Calculated properties

Task: estimate the GGA-PBEsol result for SrPt2Al (R-3m).
Answer: resistivity times mean free path, ρλ (mean over directions) 15.38 10⁻¹⁶ Ω m², resistivity times mean free path, ρλ (in the basal plane) 12.01 10⁻¹⁶ Ω m², resistivity times mean free path, ρλ (along c) 34.95 10⁻¹⁶ Ω m², Poisson's ratio (Hill average) 0.303, longitudinal speed of sound in a polycrystal 3.454 km/s and transverse speed of sound in a polycrystal 1.834 km/s

Q: What does r²SCAN give for SrPtBi2 (Cmmm) (remark: without LO-TO splitting)?
A: The top optical phonon is 150 cm⁻¹.